Calculated properties

When the reaction O-GaEt2* + N2O → O-GaEt(OEt)* + N2 (oxidant's insertion; following O-H* + GaEt3 → O-GaEt2* + C2H6; the grafted Ga is bonded to one O and one OH of the surface) on α-cristobalite SiO2(101) with 4.9 single silanols per nm² (1.63 nm² cell) is calculated with HSE06-D3(BJ)//r²SCAN+rVV10 with a CCSD(T) cluster correction (remark: not checked against measurements), the adsorption energy before reaction (negative if bound) is -0.26 eV, the reaction energy (from the separated reactants to the separated products) is -3.76 eV, the reaction energy (from the separated reactants to the adsorbed products, before desorption) is -3.90 eV and the desorption energy of the gaseous product is 0.14 eV.
We ran TASK on r²SCAN+rVV10 geometries on 2H-MoTe2 (P63/mmc) with V on 4.17% of the Mo sites (5.4×10²⁰ cm⁻³) (bulk layered crystal, periodic array of neutral dopants, at the undoped r2SCAN+rVV10 lattice, no spin-orbit coupling) (remark: not checked against measurements) and found that its number of free holes per dopant is 1.
We ran r²SCAN+rVV10 on rescaled PBEsol geometries on the (5 5 3) face of Co (Fm-3m, #225) (unreconstructed (111) vicinal) (remark: not checked against measurements) and found that its work function is 4.8 eV. Experimentally, Co (fcc, Fm-3m) has a work function of 5 eV.
We ran PBEsol ΔSCF on HSE06 geometries on a Zr atom (bonded to 6 O at 2.07 to 2.61 Å; 2.2 Å from the defect's centre; 1.6 Å into the amorphous ZrO2 from the interface) at an O vacancy (charge +1; spin moment 1 μB; 1.8 Å into the amorphous ZrO2 from the interface) in a stack of amorphous ZrO2 on an amorphous Al2O3 substrate (remark: atoms' shifts narrowly missed their lab check; one small model of the interface; the mean of any spin-split line) and found that its core-level Zr 3d binding-energy shift (relative to the same atom without the defect) is -0.70 eV.
We ran DFT (r2SCAN) on an extra O atom in amorphous NbN (in one cell, at the highest saddle of the easiest endless path, with nearby atoms Nb 1.97, Nb 2.06, Nb 2.10, Nb 2.35 Å away, without zero-point energy) (remark: not checked against measurements; for H in metallic glasses such barriers are mostly above the measured ones; a learned potential made the glass) and found that its activation energy of permeation (per atom, from triplet O2 gas) is -1.29 eV.
When the removal of one surface atom as SrF2(g) on initially bare tetragonal SrTiO3(001), TiO2-ended, after adsorbing 14.9 HF per nm² (1.21 nm² cell) is calculated with rev-vdW-DF2//r²SCAN+rVV10 (remark: not checked against measurements; a rebuilt layer, which a real surface needn't reach; an upper bound), the removal energy (at the easiest site found, with any ligands taken from the surface) is 4.48 eV.
When F diffusion into the Ru(10-11) surface (1.5 F/nm², most stable site at depth ≤ 2.15 Å → most stable site at 2.15–4.3 Å depth) is calculated with r²SCAN+rVV10 on rescaled rev-vdW-DF2 geometries (remark: not checked against measurements; the saddle leads to a state with a displaced host atom; not the effective barrier, as the route passes a lower minimum that would trap the atom), the energy of the saddle point relative to the starting site (without zero-point energy) is 0.24 eV.
When one impact of a neutral 15 eV Ar atom on rearranged form of amorphous Al2O3 with F (incident along the normal, on a line that passes 1.32 Å from F 0.7 Å above the top and 1.45 Å from Al 0.5 Å below the top, slab at 0 K, depths below the host's highest atom, negative above it) is calculated with r²SCAN molecular dynamics (remark: one trajectory, not a mean; a learned potential made the glass), the kinetic energy of the slab (at 1.3 fs) is 0.00 eV, the kinetic energy of the slab (at 8.9 fs) is 0.00 eV, the kinetic energy of the slab (at 16.7 fs) is 0.06 eV, the kinetic energy of the slab (at 24.9 fs) is 1.26 eV, the kinetic energy of the slab (at 34.3 fs) is 4.00 eV and the kinetic energy of the slab (at 44.7 fs) is 4.20 eV.
We ran PBEsol on HSE06 geometries on the F-Nb pair (F_i–Nb_Hf) in monoclinic HfO2 (charge -2, spin 1, about C1 symmetry, nucleus: F with 3 Hf at 2.19 to 2.40 Å and 5 O at 2.28 to 2.51 Å, part of the defect, 3.26 Å from the atom with the most spin) (remark: in a test radical the isotropic part was over 25% off the all-electron value) and found that its isotropic ¹⁹F hyperfine coupling a is 3.36 MHz and its axial ¹⁹F hyperfine coupling b (A∥ = a + 2b) is 2.88 MHz.
We ran rev-vdW-DF2 on Al(C2H5)3 adsorbed on the Al-terminated (110) face of Al3Ti after preadsorption of 5.0 C2H5 species per nm² (in-plane cell area 1.4 nm²) (remark: this method missed its lab check on clean surfaces; it may split as it lands) and found that its adsorption energy (negative if bound) is -0.57 eV.
When the etch step (*Ge)GeH3 + *Ge-H → *Ge + *Ge + GeH4(g) (GeH4 leaving, with a neighbour's H; once the site has reacted with 2 H2) on Si0.5Ge0.5(100)-(2×1), with one H on each dimer atom (1.22 nm² cell) is calculated with r²SCAN+rVV10 (remark: its k-points omit Γ, so the gap may be too wide; may include the relief of strain in an etched pit; one random arrangement of the alloy), the calculated gap of the thin slab with its surface states (after the step, with any gaseous product gone) is 0.66 eV.
When a Si atom (bonded to 2 O at 1.62 to 1.64 Å and 2 N at 1.70 to 1.78 Å; bonded to the added O; 3.5 Å into the amorphous Si4O5N2 from the interface) at an N dangling bond (backed by two Si) with O in place of the N (charge 0; 3.6 Å into the amorphous Si4O5N2 from the interface) in a stack of Si4O5N2 on Si(001) is calculated with HSE06 ΔSCF (remark: atoms' shifts narrowly missed their lab check; one small model of the interface; the frozen core made Si's shifts 12% too large in test molecules), the core-level Si 2p binding-energy shift (relative to the same atom without the defect) is 0.37 eV.
We ran ωB97M-V//r²SCAN+rVV10 on the ligand transfer F* + AlCl(CH3)2 → Cl* + AlF(CH3)2, which hands Cl to a top Zr atom (originally bonded to 6 F) on amorphous form of ZrF4 (surface area of 1.39 nm² per cell) (remark: r2SCAN+rVV10 missed its lab check on barriers; a higher saddle may lie on the way; a lower path may exist; one site of one small amorphous model) and found that its activation barrier (from the adsorbed state) is 0.52 eV, its transition-state energy (relative to the separated reactants) is -1.08 eV and its reverse barrier (from the adsorbed products) is 0.41 eV.
When the reaction AsH2* + H* → AsH* + H2(g) (elimination from an adsorbed fragment; the group's H leaves with the other site's H) at two bonded surface atoms (Ga-AsH2 and P-H) on GaP(110), otherwise clean (in-plane supercell area of 1.25 nm²) is calculated with r²SCAN+rVV10, the change in the cell's outward dipole (at the transition state, from the surface before the step) is 0.12 e Å and the change in the cell's outward dipole (after the step, with any gaseous product gone, from the surface before the step) is 0.00 e Å.
We ran DFT (r2SCAN) on Pt at the Σ11 (113)[1-10] symmetric tilt grain boundary in fcc Ir (most stable site, one solute atom per 0.86 nm²) and found that its shortest Pt-Ir distance from the solute is 2.74 Å, its Bader charge of the Pt solute is -0.18 e and its Voronoi volume of the Pt solute is 15.4 Å³.
When a neutral Sc atom on Al's site in AlN(000-1) covered with H (H atop 3 of 4 outermost atoms, 1.00 nm² lateral cell) is calculated with RPBE//r²SCAN+rVV10 (remark: r2SCAN+rVV10 missed its lab check), the segregation energy from the sixth atomic layer to the second atomic layer (negative if favourable) is -0.03 eV and the segregation energy from the sixth atomic layer to the fourth atomic layer (negative if favourable) is -0.17 eV.
When the aqueous equilibrium [Co(C3H2O4)(H2O)4]⁺ + C3H2O4²⁻ ⇌ [Co(C3H2O4)2(H2O)2]⁻ + 2 H2O (ligand, in any protonation state: malonate) is calculated with ωB97M-V/SMD//B3LYP-D4 with 12 explicit outer waters (remark: this method missed its lab check; the method's mean absolute error on like measurements is 2.5 log units; a structure keeps a stray imaginary mode), the log10 of the binding constant at 25 °C is 7.2 and the standard Gibbs energy of reaction at 25 °C is -41.1 kJ/mol.
When an O vacancy with added H near the interface of amorphous HfO2 on amorphous Al2O3 (5.0 Å into the amorphous Al2O3 from interface 1) is calculated with hybrid DFT (HSE06) (remark: one site in one model), the net spin moment (charge state -1) is 0.00 μB, the length of the H atom's shortest bond, to Al (charge state -1) is 1.559 Å and the intrinsic atomic orbital (IAO) charge of the H atom (charge state -1) is -0.26 e.
We ran DFT (r2SCAN) on an O atom (bonded to 2 Ga and 1 Zn; 3.37 Å from the defect) at interstitial H (charge +1; as a hydroxyl; nearest metals Zn at 2.4 Å, Zn at 2.6 Å, Zn at 3.1 Å, Ga at 3.1 Å and Zn at 3.1 Å) in a-Ga-Zn-O (cation ratio Ga:Zn = 1:5) (remark: not checked against measurements; a learned potential made the glass; without the cell's charged background, about 0.2 eV higher per unit of positive charge; with the core hole its sign may differ) and found that its initial-state O 1s binding-energy shift (relative to its element's mean in the defect-free film) is -0.17 eV and its initial-state O 1s binding-energy shift (relative to the same atom without the defect) is 0.01 eV.
We ran LAK + Landauer transport on carbon at the (110) twist boundary (Σ3) of bcc tungsten (interstitial solute, areal density 2.35 nm⁻²) (remark: the same calculation in r2SCAN missed its lab check on pure metals' clean boundaries; the functionals differ widely on the added resistance; may not be converged) and found that its specific resistance added to the clean boundary's is -0.55 fΩ m², its specific resistance is 1.51 fΩ m², its mean electron reflection probability is 51.4 % and its Landauer conductance per area is 0.3395 ×10¹⁵ S/m².
When a bilayer of PtSSe (Se-Pt-S from the bottom) on PtS2 in AbC BaC stacking (sites lettered from the bottom, anions in capitals, strained to a common lattice) is calculated with optB86b-vdW (remark: not checked against measurements), the valence band maximum relative to the vacuum above is -6.354 eV and the conduction band minimum relative to the vacuum above is -5.439 eV.
We ran hybrid DFT (HSE06) on polar orthorhombic (Pca21) Hf0.5Zr0.5O2 with Sr on 6.25% of the cation sites and Nb on 12.5% of the cation sites (stress-free, one quasi-random Hf13Zr13Nb4Sr2O64 cell, single domain, axis 1 the long one and 3 along the polarization as counted from fluorite) (remark: not checked against measurements) and found that its elastic constant C11 is 257 GPa, its elastic constant C22 is 364 GPa, its elastic constant C33 is 376 GPa, its elastic constant C23 is 121 GPa, its elastic constant C13 is 72 GPa and its elastic constant C12 is 96 GPa.
When Be on Si's site in NiSi (Pnma) (rich limits set by the pure elements or spontaneous vacancies, ignoring other compounds) is calculated with DFT (r2SCAN) (remark: not checked against measurements), the solution energy (Ni-rich, Be from bulk Be) is -0.54 eV and the solution energy (Si-rich, Be from bulk Be) is 0.41 eV.
When the short-circuited Rh/o-Hf0.5Zr0.5O2/Rh heterostructure (polar Pca2_1 phase, all layers (111)-oriented) (6 cation planes thick, ordered alloy, fcc Rh strained to fit the film, abrupt single-domain model, polarization counted from cubic fluorite, with 1 O added for each outermost cation at its top interface, polarized toward the top interface) is calculated with spin-polarized r²SCAN+rVV10 on geometries relaxed without spin (remark: not checked against measurements; includes any change in the interface's reconstruction), the energy change from the stoichiometric interface (relative to O2 at 0 K, uncorrected) is -1.96 eV per O added.